AlNb<sub>2</sub>O<sub>12</sub>Pb<sub>4</sub>Sc in Amm2 / MACE-MPA-0 (machine-learned potential) (remark: doubtful: the cell and its end members may not have kept one structure) / energy of mixing from ScPb2NbO6 and AlPb2NbO6 in the Pmm2 structure: -8.755 meV/atom
tetrataenite (FeNi), (110) face, 7.1 Å film / DFT (PBE) / density of states within about 0.2 eV of the Fermi level: 1.086 states/eV per atom / largest spin moment on one atom: 2.977 μB